According to DFT (LDA), the tetragonal polymorph of ZrO2 (P42/nmc) with germanium replacing 6.25% of the host cations (in-plane cell vectors of the polar phase's (001) plane scaled by +1% biaxial strain, own orientation of lowest energy, one special quasi-random Zr30Ge2O64 cell) (remark: not checked against measurements; the tetragonal cell is distorted, and is tetragonal only on average) has a shortest edge of the pseudocubic cell of 4.999 Å, a middle edge of the pseudocubic cell of 5.048 Å and a longest edge of the pseudocubic cell of 5.280 Å.

According to transition-state theory on ωB97M-V//r2SCAN+rVV10, the reaction OH* + aniline → NHPh* + H2O on α-cristobalite SiO2(101) with 4.9 single silanols per nm² (1.63 nm² cell, gas at 10 Pa) (remark: not checked against measurements) has a Arrhenius activation energy of desorption of the gaseous product (250 °C) of 0.44 eV and a log10 of the rate constant of desorption of the gaseous product in s⁻¹ (250 °C) of 11.9.

According to DFT-r2SCAN, antipolar orthorhombic Pbca HfO2 with a cerium cation fraction of 6.25% (in-plane cell vectors of the polar phase's (111) plane scaled by +3% biaxial strain, own orientation of lowest energy, one special quasi-random Hf30Ce2O64 cell) (remark: not checked against measurements) has an energy relative to the polar Pca21 film of 3.2 meV per formula unit.

At the B2GP-PLYP-D3(BJ)//ωB97X-D3(BJ) level, the gas-phase dissociative electron attachment e⁻ + ZrCl4(NCMe) → ZrCl3(NCMe)⁻ + Cl (NCMe: acetonitrile) (remark: not checked against measurements) shows a thermochemical threshold energy at 0 K of 2.92 eV.

At the HSE06//r2SCAN+rVV10 level, rearranged F-containing amorphous HfO2 after adsorption of 5.0 HF/nm² (simulation cell with a 1.20 nm² cross-section parallel to the surface) (remark: a rebuilt layer, which a real surface needn't reach; one patch of a glass that a learned potential made) shows a shift of the vacuum level from the unmodified surface (against the potential deep in the slab) of -0.06 eV.

At the optB88-vdW//r2SCAN+rVV10 level, bis(ethylbenzene)molybdenum adsorbed on a full inhibitor layer of acetylacetone (enol) (bound by Hacac → C5H7O2* + ½ H2; 2.7 per nm²), less one molecule per cell, on clean (110) surface of tungsten (cell footprint 1.48 nm²) (remark: not checked against measurements) shows a molecular adsorption energy (negative if bound) of -0.81 eV.

According to ωB97M-V//ωB97X-D3(BJ), an intermediate in the gas-phase protonolysis reaction PtCl2(CO)2 + CH3OH → Pt(CH3O)Cl(CO)2 + HCl (singlet state, with the old H-O and the new Pt-O as its only reacting bonds) (remark: not checked against measurements) has an enthalpy at 298 K relative to the separated reactants of 70.8 kJ/mol.

At the DFT-r2SCAN level, an In atom (neighbours O at 2.05, 2.11, 2.24 and 2.26 Å; nearest metal Ga at 2.93 Å; 1.87 Å from the defect) with the most spin in its sphere at an O vacancy (charge +1; the missing O was bonded to 3 In and 1 Ga; nearest metals In at 1.9 Å, In at 2.1 Å, Ga at 2.4 Å, In at 2.6 Å and In at 3.8 Å) in a-In-Ga-O (cation ratio In:Ga = 1:1) (remark: not checked against measurements; a learned potential made the glass; this method's Ga and In couplings were 30 to 70% too small in two measured radicals; the isotropic part lacks core polarization; this form is never the stable one in HSE06) shows an isotropic ¹¹⁵In hyperfine coupling of 3126 MHz, a principal ¹¹⁵In hyperfine value (smallest in size) of 3034 MHz, a principal ¹¹⁵In hyperfine value (middle in size) of 3037 MHz and a principal ¹¹⁵In hyperfine value (largest in size) of 3307 MHz.

According to r2SCAN ΔSCF, the O atom (of those within 4 Å) whose 1s level changes most at interstitial H (charge -1) in a-In–Ga–Zn–O with cation ratio In:Ga:Zn = 2:1:1 (remark: not checked against measurements; a learned potential made the glass; some sites include a lasting rearrangement of the glass; most sites probably have a lower form) has a scatter (1σ) of the core-level O 1s binding-energy shift (over 27 sites) of 0.40 eV.

According to DFT-r2SCAN, Ge_As at the (111) intrinsic stacking fault in AlAs (space group #216) (net charge -1 e) has a Bader charge of Ge (on the site nearest the fault plane) of -2.38 e, a distance from Ge to its nearest atom (on the site nearest the fault plane) of 2.415 Å, a Bader charge of Ge (far from the fault) of -2.38 e and a distance from Ge to its nearest atom (far from the fault) of 2.413 Å.

At the transition-state theory with Eckart tunneling on PBE0-D3(BJ)//ωB97X-D3(BJ) (ωB97X-V for some structures) level, the gas-phase conversion of MoCl5 to Mo(SiH3)Cl4 via silylation by SiH4 with release of HCl (remark: not checked against measurements) shows a log10 of the rate constant in cm³ molecule⁻¹ s⁻¹ (100 °C, high-pressure limit) of -23.2, a log10 of the rate constant in cm³ molecule⁻¹ s⁻¹ (200 °C, high-pressure limit) of -21.1, a log10 of the rate constant in cm³ molecule⁻¹ s⁻¹ (300 °C, high-pressure limit) of -19.6 and a log10 of the rate constant in cm³ molecule⁻¹ s⁻¹ (400 °C, high-pressure limit) of -18.6.

According to PW6B95-D3(BJ)//ωB97X-D3(BJ), the product complex of the gas-phase reaction Hf(CH3O)(MeCp)2(CH3) + Si(NH2)4 → Hf(CH3O)(MeCp)2(NH2) + Si(CH3)(NH2)3 (singlet; second reactant: a molecular model of an amino group; surface modeled: silicon nitride) (remark: not checked against measurements) has an enthalpy at 298 K relative to the separated reactants of -43.8 kJ/mol.

According to RPBE//rev-vdW-DF2, Cp adsorbed on Si-terminated C54-TiSi2(111) (remark: the same calculation in rev-vdW-DF2 missed its lab check; the surface itself rearranges) has a formation energy (against CH4(g) and H2(g)) of 6.63 eV.

At the HSE06 on r2SCAN geometries level, the γ-line for a rigid shift of 1/3[-1-123] on the (11-22) plane of InN (space group #186) (cut between adjacent atomic planes with a spacing of 1.14 Å) (remark: not checked against measurements) shows a unstable stacking fault energy (relaxed only along the normal) of 2308 mJ/m².

At the DFT (LDA) level, La/W co-doped tetragonal HfO2 (P42/nmc) with 12.5% La and 6.25% W on the cation sites (fully relaxed, single Hf26La4W2O64 SQS) (remark: not checked against measurements; the tetragonal cell is distorted, and is tetragonal only on average) shows a shortest edge of the pseudocubic cell of 5.077 Å, a middle edge of the pseudocubic cell of 5.101 Å and a longest edge of the pseudocubic cell of 5.209 Å.

According to scalar-relativistic ωB97M-V, an isolated pair of neutral Sc and Pt atoms (lowest electronic state found, head-on collision, by centre-of-mass energy) (remark: not checked against measurements; lacks spin-orbit coupling, which matters here) has a distance of closest approach (at 1 eV) of 1.673 Å, a distance of closest approach (at 3 eV) of 1.615 Å, a distance of closest approach (at 10 eV) of 1.485 Å, a distance of closest approach (at 30 eV) of 1.307 Å and a distance of closest approach (at 100 eV) of 1.072 Å.

According to DFT-PBEsol, a 2-atom W cluster on bare TiN(100) (lowest form found, unreacted with the surface) (remark: the same calculation in r2SCAN+rVV10 missed its lab check) has a binding energy per atom against isolated adatoms (positive if bound) of 1.55 eV, an energy to detach one atom as an isolated adatom of 3.10 eV, an energy per atom relative to the bulk metal of 3.55 eV and a binding energy per atom against free atoms (positive if bound) of 5.60 eV.

At the DFT-r2SCAN level, W on Ti's site next to a vacancy of Ti in alpha-Ti (space group P63/mmc) (in the lowest form on its migration path) (remark: a rival form or path lies close; the same calculation in PBEsol missed its lab check) shows a lowest principal value of the elastic dipole (positive if it expands the crystal) of -8.3 eV, a middle principal value of the elastic dipole (positive if it expands the crystal) of -7.3 eV and a highest principal value of the elastic dipole (positive if it expands the crystal) of -4.4 eV.

According to LAK on r2SCAN geometries, an O atom (bonded to 3 In and 1 Ga; to 2 In and 1 Ga without the defect; 2.59 Å from the defect) at interstitial H (charge -1; as H on metal; nearest metals In at 1.9 Å, In at 2.0 Å, Ga at 2.8 Å, In at 3.0 Å and In at 3.1 Å) in a-In–Ga–Zn–O with cation ratio In:Ga:Zn = 4:1:1 (remark: such values missed their lab check; a learned potential made the glass; usually not the lowest form at this charge) has a quadrupole coupling C_Q of ¹⁷O of 3.65 MHz.

According to HSE06 on r2SCAN geometries, an O atom (neighbours Zn at 2.07 Å (which has 4 O), In at 2.10 Å (5 O), In at 2.18 Å (5 O), In at 2.32 Å (4 O); 2.56 Å from the defect) at an O vacancy (charge +1; the missing O was bonded to 2 In, 1 Ga and 1 Zn; nearest metals Zn at 2.2 Å, In at 2.3 Å, In at 2.3 Å, Ga at 2.5 Å and Zn at 3.3 Å) in InGaZnO4 with an amorphous structure (remark: not checked against measurements; a learned potential made the glass; the structure isn't a minimum in HSE06; it may ionize in a larger cell; this form is never the stable one in HSE06) has an isotropic ¹⁷O hyperfine coupling of -100 MHz, a principal ¹⁷O hyperfine value (smallest in size) of -89.0 MHz, a principal ¹⁷O hyperfine value (middle in size) of -89.0 MHz and a principal ¹⁷O hyperfine value (largest in size) of -121 MHz.

At the RPBE level, a Mo adatom on Rh(100) (remark: the same calculation in r2SCAN+rVV10 missed its lab check on metal adatoms) shows an adsorption energy from the free atom (negative if bound) of -5.060 eV.

According to rev-vdW-DF2//r2SCAN+rVV10, AlCl3 adsorbed on hydroxylated MgO(111), with 13.1 bridging OH per nm² (undissociated, 1.09 molecules/nm²) (remark: not checked against measurements; counts from the monomer, though the vapour can be largely dimers) has an adsorption energy (negative if bound) of -2.68 eV.

According to r2SCAN+rVV10//rev-vdW-DF2, the (210) surface plane of Al3Sc (space group #221) (outer planes as cut: AlSc/Al2/AlSc/Al2 at depths of 0.0/0.9/1.8/2.7 Å) (remark: not checked against measurements) has a surface energy (at mid-range chemical potentials) of 1.9 J/m².

At the r2SCAN+rVV10 level, a gain peak (mostly the symmetric Si-H stretch of SiH3 bonded to Si) in the infrared difference spectrum (after less before, reacting groups only, field normal to the surface, 20 cm-1 line width) of the step Si2H6(g) → SiH3* + SiH3* (at the two atoms of one dimer (bare Si and bare Si)) on Si0.25Ge0.75(001)-(2×1) with all other surface sites capped by H (cell covering 2.5 square nanometres) (remark: not checked against measurements; this method's intensities are noisy on Si and Ge, and weak ones by twofold or more; the product may have lower forms) shows an infrared intensity gained (per cell, as that of one line of the same height) of 42 km/mol.